Calculated properties

triclinic Sr₆V₉O₂S₂₂ (P1̄) by r2SCAN => nearest neighbours (V–O) 1.70 Å, nearest neighbours (S–S) 2.11 Å, nearest neighbours (V–S) 2.15 Å, nearest neighbours (Sr–O) 2.65 Å
monoclinic Ba₅Ag₂ (C2/c) by r2SCAN => nearest neighbours (Ba–Ag) 3.41 Å
Pb2B2O5 (P1) by r2SCAN => nearest neighbours (B–O) 1.36 Å, nearest neighbours (Pb–O) 2.24 Å
orthorhombic Ra(HF₂)₂ (Fddd) by r2SCAN => nearest neighbours (H–F) 1.14 Å, nearest neighbours (Ra–F) 2.77 Å
cubic Cs₂RbBiF₆ (Fm3̄m) by r2SCAN => nearest neighbours (Bi–F) 2.25 Å, nearest neighbours (Rb–F) 2.65 Å, nearest neighbours (Cs–F) 3.47 Å
orthorhombic V₂MnGe (Ama2) by r2SCAN => nearest neighbours (V–Mn) 2.33 Å, nearest neighbours (V–V) 2.35 Å, nearest neighbours (Mn–Ge) 2.62 Å
rhombohedral PtAlO₂ (R3̄m) by r2SCAN => nearest neighbours (Al–O) 1.89 Å, nearest neighbours (Pt–O) 2.04 Å
cubic ScZrCoNi (F4̄3m) by r2SCAN => nearest neighbours (Sc–Co) 2.76 Å, nearest neighbours (Sc–Ni) 2.76 Å, nearest neighbours (Zr–Co) 2.76 Å
diaspore (AlO(OH)) (Pnma) by r2SCAN => nearest neighbours (O–H) 0.99 Å, nearest neighbours (Al–O) 1.85 Å
tetragonal LaSc₂Rh (P4/mmm) by r2SCAN => nearest neighbours (Sc–Rh) 2.79 Å, nearest neighbours (La–La) 3.29 Å
NaAgSn2Cl6 (R3) by r2SCAN+rVV10 => nearest neighbours (Ag–Cl) 2.62 Å, nearest neighbours (Sn–Cl) 2.63 Å, nearest neighbours (Na–Cl) 2.70 Å
tetragonal Sr₂Rh₃CuZn₄ (P4̄m2) by r2SCAN => nearest neighbours (Cu–Zn) 2.50 Å, nearest neighbours (Rh–Zn) 2.50 Å, nearest neighbours (Sr–Rh) 3.23 Å
tetragonal Mg₂Ag₉Ga (P4/mmm) by r2SCAN => nearest neighbours (Ag–Ag) 2.87 Å, nearest neighbours (Ag–Ga) 2.87 Å, nearest neighbours (Mg–Ag) 2.90 Å
monoclinic CaLa₄Ir (P2₁/m) by r2SCAN => nearest neighbours (La–Ir) 2.86 Å, nearest neighbours (Ca–La) 3.60 Å
orthorhombic Cu₂GeTe₂Se (Imm2) by r2SCAN+rVV10 => nearest neighbours (Cu–Se) 2.39 Å, nearest neighbours (Cu–Te) 2.53 Å, nearest neighbours (Ge–Se) 2.53 Å
trigonal RbLuCu₂P₂ (P3̄m1) by r2SCAN => nearest neighbours (Cu–P) 2.30 Å, nearest neighbours (Lu–P) 2.88 Å, nearest neighbours (Rb–Cu) 3.52 Å
rhombohedral Ce₂SF₄ (R3̄m) by r2SCAN+U => nearest neighbours (Ce–F) 2.39 Å, nearest neighbours (Ce–S) 3.09 Å
tetragonal V₃Mo₂Rh (P4/mmm) by r2SCAN => nearest neighbours (V–Mo) 2.59 Å, nearest neighbours (V–Rh) 2.66 Å
cubic Nb₆Co₁₆Ge₇ (Fm3̄m) by r2SCAN => nearest neighbours (Co–Ge) 2.32 Å, nearest neighbours (Nb–Co) 2.77 Å
orthorhombic CaTi₂O₄ (Pnma) by r2SCAN+U => nearest neighbours (Ti–O) 1.96 Å, nearest neighbours (Ca–O) 2.37 Å
tetragonal UNSe (P4/nmm) by r2SCAN => nearest neighbours (U–N) 2.26 Å, nearest neighbours (U–Se) 3.04 Å
monoclinic Ca₃AsP (P2₁/c) by r2SCAN+rVV10 => nearest neighbours (Ca–P) 2.77 Å, nearest neighbours (Ca–As) 2.99 Å
Fe3Ga4 (C2/m) by r2SCAN => nearest neighbours (Fe–Ga) 2.44 Å, nearest neighbours (Fe–Fe) 2.55 Å
orthorhombic Rb₂SnTeS₅ (Cmc2₁) by r2SCAN+rVV10 => nearest neighbours (Te–S) 2.30 Å, nearest neighbours (Sn–S) 2.31 Å, nearest neighbours (Rb–S) 3.25 Å
monoclinic YbTi(PO₄)₂ (C2/m) by r2SCAN+U => nearest neighbours (P–O) 1.51 Å, nearest neighbours (Ti–O) 1.92 Å, nearest neighbours (Yb–O) 2.28 Å
C24H22N8O8Zn (P-1) by r2SCAN+rVV10 => nearest neighbours (Zn–N) 2.08 Å
monoclinic CsSbCl₆ (C2/c) by r2SCAN+rVV10 => nearest neighbours (Sb–Cl) 2.39 Å, nearest neighbours (Cs–Cl) 3.58 Å
MgCo6AsP3 (P-6m2) by r2SCAN => nearest neighbours (Co–P) 2.17 Å, nearest neighbours (Co–As) 2.33 Å, nearest neighbours (Mg–P) 2.71 Å
Ce4N2Te2S (C2/m) by r2SCAN => nearest neighbours (Ce–N) 2.22 Å, nearest neighbours (Ce–S) 2.89 Å, nearest neighbours (Ce–Te) 3.36 Å
monoclinic C₆H₅N₃OS (P2₁) by r2SCAN+rVV10 => nearest neighbours (C–H) 1.08 Å, nearest neighbours (C–O) 1.24 Å, nearest neighbours (C–N) 1.30 Å, nearest neighbours (N–S) 1.64 Å
trigonal Ba₂CuTaS₆ (P3̄m1) by r2SCAN => nearest neighbours (Cu–S) 2.42 Å, nearest neighbours (Ta–S) 2.44 Å, nearest neighbours (Ba–S) 3.37 Å
CoRh6Pt2 (C2/m) by r2SCAN => nearest neighbours (Rh–Rh) 2.60 Å, nearest neighbours (Co–Rh) 2.62 Å, nearest neighbours (Pt–Pt) 2.69 Å